Computed values

* metathesis reaction MoO$_2$Cl$_2$ + Si$_2$H$_6$ → MoH(O)$_2$Cl + SiH$_3$SiH$_2$Cl in the gas phase: transition-state theory with Eckart tunneling on r²SCAN-D4//ωB97X-D3(BJ) (remark: not checked against measurements) log10 of the bimolecular rate constant in cm³/(molecule·s) at 100 °C (high-pressure limit) -29.6, log10 of the bimolecular rate constant in cm³/(molecule·s) at 200 °C (high-pressure limit) -26.4, log10 of the bimolecular rate constant in cm³/(molecule·s) at 300 °C (high-pressure limit) -24.3, log10 of the bimolecular rate constant in cm³/(molecule·s) at 400 °C (high-pressure limit) -22.7
* gas-phase reaction AlH2(MeCp) → AlH + MeCpH, MeCpH: 1-methylcyclopentadiene: PBE0-D3(BJ) (remark: the same calculation in ωB97M-V missed its lab check on main-group barriers; the saddle lies below the separated products; a bond opens before this saddle, over an unknown barrier) ΔH‡ at 298 K for one step 201.6 kJ mol⁻¹, ΔS‡ at 298 K and 1 bar for one step -8 J/(mol K)
* AlCl/Mo(110): r²SCAN+rVV10//rev-vdW-DF2 (remark: the same calculation in rev-vdW-DF2 missed its lab check on binding energies; some starts fell apart, so it may be short-lived) adsorption Gibbs free energy ΔG$_{ads}$(T, p) at T = 200 °C and p = 10 Pa, harmonic approximation -2.04 eV, adsorption Gibbs free energy ΔG$_{ads}$(T, p) at T = 300 °C and p = 10 Pa, harmonic approximation -1.81 eV, adsorption Gibbs free energy ΔG$_{ads}$(T, p) at T = 400 °C and p = 10 Pa, harmonic approximation -1.58 eV
* amorphous In-Ga-Zn oxide (In:Ga:Zn = 2:1:1), Ga atom (bonded to 5 O; 3.73 Å from the defect) at interstitial H (charge -1; as H on metal; nearest metals Zn at 1.6 Å, In at 2.0 Å, In at 2.4 Å, Zn at 2.8 Å and Ga at 3.7 Å): r²SCAN (remark: not checked against measurements; a learned potential made the glass; usually not the lowest form at this charge; includes a lasting rearrangement of the glass; without the cell's charged background, about 0.2 eV higher per unit of positive charge; with the core hole its sign may differ) Ga 1s binding energy shift without final-state effects, relative to the Ga average in the defect-free film -0.39 eV, initial-state chemical shift of the Ga 1s XPS binding energy from the same atom's defect-free value 0.05 eV
* bare NiAl (110) substrate, surface Al atom (bonded to 6 Ni and 2 Al, and to O of the adsorbate; 0.2 Å above the adsorbate-free surface's top heavy atom) beside reacted MoOCl4 (split into Cl3MoO (on Al and Ni) and Cl (on Al and Ni)), coverage 1.08 × 10¹⁴ cm⁻²: PBEsol ΔSCF on r²SCAN+rVV10 geometries (remark: its lab check passed, but had no case like this; its calibration, in a metal, may not carry over; other products may be lower) aluminum 2p3/2 electron binding energy below the Fermi level after calibration against a single experimental peak 72.95 eV
* underdense amorphous InGaZnO$_4$ of density 5.53 g/cm³, O atom (bonded to 3 In and 1 Zn; 3.14 Å from the defect) at an O vacancy holding one H (charge +1; as H on metal; the missing O was bonded to 1 In and 2 Zn; nearest metals Zn at 1.5 Å, Zn at 1.6 Å, In at 2.5 Å, Ga at 2.9 Å and Zn at 3.4 Å): HSE06 on r²SCAN geometries (remark: such values missed their lab check; a learned potential made the glass) nuclear quadrupole coupling constant C_Q of ¹⁷O 3.24 MHz
* Si–N bond cleavage in Si(OH)$_3$-NHSi(CH$_3$)$_3$ (a cluster model of SiCN) by F⁻ in aqueous solution, 1 M etchant, 3 more waters treated explicitly, associative channel: r²SCAN-D4/SMD//B3LYP-D4 (remark: this method missed its lab check) Gibbs free energy of the fourth transition state (Si-N bond cleavage) relative to the separated reactants at 25 °C 34.2 kJ mol⁻¹, Gibbs energy ΔG of the post-reactive complex relative to the reactants at infinite separation (25 °C) -12.6 kJ mol⁻¹
* the reaction CHNH* → HCN* + H* on Al-terminated θ-CuAl2(001): RPBE//rev-vdW-DF2 (remark: not checked against measurements; the surface itself rearranges) reaction energy for separately adsorbed reactants and products 0.63 eV
* α-AlF3 in R-3c, Si on F's site: HSE (remark: a further charge may be stable) highest stable defect charge state 3 e, lowest value of q among the stable charge states -3 e
* reaction [In(HSO$_4$)(H$_2$O)$_5$]²⁺ ⇌ [In(SO$_4$)(H$_2$O)$_5$]⁺ + H⁺ in aqueous solution, ligand, in any protonation state: sulfate: DLPNO-CCSD(T)/CBS//B3LYP-D4 plus ωB97M-V/SMD solvation with no outer waters and a literature proton hydration energy (remark: the same calculation in ωB97M-V/SMD missed its lab check; the method's mean absolute error on like measurements is 4.4 log units) acid dissociation constant (pKa) at 25 °C -7.3
* amorphous In-Ga-Zn-O (In:Ga:Zn = 1:3:6), Ga atom (neighbours O at 1.83, 1.88 and 1.94 Å; H at 1.57 Å; nearest metal Zn at 3.04 Å; 1.57 Å from the defect) at an O vacancy holding one H (charge -1; as H on metal; the missing O was bonded to 1 Ga and 3 Zn; nearest metals Zn at 1.4 Å, Zn at 1.4 Å, Zn at 1.6 Å, Zn at 3.4 Å and Zn at 3.4 Å): r²SCAN (remark: not checked against measurements; a learned potential made the glass; metals trap two of the electrons, and in HSE06 such forms are almost never as stable as charge +1; without the cell's charged background, about 0.2 eV higher per unit of positive charge; with the core hole its sign may differ) Ga 1s binding energy shift without final-state effects, relative to the Ga average in the defect-free film 0.03 eV, initial-state chemical shift of the Ga 1s XPS binding energy from the same atom's defect-free value -0.09 eV
* polar orthorhombic (Pca21) Hf0.5Zr0.5O2 with Y on 6.25% of the cation sites and compensating vacancies on 1.56% of the O sites, (001) film at +2% biaxial strain, one quasi-random Hf15Zr15Y2O63 cell: r²SCAN+rVV10 average QTAIM atomic charge of Y 2.24 e, average QTAIM atomic charge of Hf 2.73 e, average QTAIM atomic charge of Zr 2.69 e, average QTAIM atomic charge of O -1.36 e
* amorphous In-Ga-Zn-O (In:Ga:Zn = 4:1:1), O atom (bonded to 2 In, 1 Ga and 1 Zn; 2.66 Å from the defect) at an O vacancy (charge 0; the missing O was bonded to 2 In, 1 Ga and 1 Zn; nearest metals Ga at 1.3 Å, In at 2.0 Å, In at 2.4 Å, Zn at 2.5 Å and In at 3.5 Å): r²SCAN (remark: not checked against measurements; a learned potential made the glass; with the core hole its sign may differ) O 1s binding energy shift without final-state effects, relative to the O average in the defect-free film 0.36 eV, initial-state chemical shift of the O 1s XPS binding energy from the same atom's defect-free value 0.17 eV
* free-standing h-BN monolayer with an P adatom: r²SCAN+rVV10+SOC (remark: the conduction band edge is a weakly bound state; such values missed their lab check) donor ionization energy (+/0) 4.90 eV, (0/-) thermodynamic transition level below the conduction band edge 1.69 eV
* orthorhombic TiSi$_2$ (titanium disilicide) in Fddd, sulfur trapped by the titanium vacancy: r²SCAN (remark: not checked against measurements) log₁₀ c$_v$ for 50% S trapping at 100 °C (c$_v$ in vacancies per host atom) -30.6, log₁₀ c$_v$ for 50% S trapping at 400 °C (c$_v$ in vacancies per host atom) -17.4, log₁₀ c$_v$ for 50% S trapping at 800 °C (c$_v$ in vacancies per host atom) -11.2
* methylated amorphous SiO2 (a model of SiOCH), with 2.8 Si-CH3 and 1.4 OH per nm², H2 adsorbed on a full inhibitor layer of (dimethylamino)trimethylsilane (bound by SiMe3(NMe2) + H* → SiC3H9* + C2H7N; 0.7 per nm²), 1.45 nm² cell: transition-state theory on ωB97M-V//r²SCAN+rVV10 (remark: r2SCAN+rVV10 missed its lab check on layers' densities and losses; one patch of a glass that a learned potential made; the slab may have a lower form) log10 of the rate coefficient for molecular desorption in s⁻¹ at 150 °C 11.9, log10 of the rate coefficient for molecular desorption in s⁻¹ at 250 °C 11.8, log10 of the rate coefficient for molecular desorption in s⁻¹ at 350 °C 11.7, log10 of the rate coefficient for molecular desorption in s⁻¹ at 450 °C 11.6